First-principles data

DD-PBE0 on HSE06 geometries predicts that the boron-boron pair (B_{C}–B_{C}) in 3C-silicon carbide (F4̄3m, #216) (3C polytype, charge -1, spin 1/2, about C2v symmetry, nucleus: Si with 2 C at 1.88 Å and 2 B at 1.96 to 1.97 Å, 1.96 Å from the atom with the most spin) (remark: the isotropic part lacks core polarization) has an A_iso(²⁹Si) of 22.6 MHz and an anisotropic HF interaction constant b for ²⁹Si (defined by A∥ = a + 2b) of -25.1 MHz.

r²SCAN on HSE06 geometries predicts that S on N's site next to a vacancy of N in wurtzite GaN (P63mc) (charge +1, spin 1/2, about C1 symmetry, nucleus: Ga with 4 N at 1.94 to 1.95 Å, 3.16 Å from the atom with the most spin) has a C_Q(⁶⁹Ga) of 5.06 MHz and a net spin within the atom's Voronoi cell of 0.010 electrons.

r2SCAN gives polar orthorhombic (Pca21) HfO2 with Y on 3.12% of the cation sites and P on 3.12% of the cation sites (stress-free, one quasi-random Hf30YPO64 cell, uniform polarization reversal with oxygen crossing the cation planes, through Pbcm) (remark: not checked against measurements) a ferroelectric switching barrier of 184.5 meV per formula unit, a total energy change on polarization reversal with the dopant configuration frozen of 4.1 meV per formula unit and a spontaneous polarization P_s (half the switched charge along c) of 75.6 μC cm⁻².

DD-PBE0 on r²SCAN geometries predicts that an added lanthanum atom in amorphous SiO₂ of low density (charge 0, mean over cells' lowest sites) (remark: not checked against measurements; the glass is a bond-switching model) has a solution energy relative to an isolated La atom of -2.97 eV.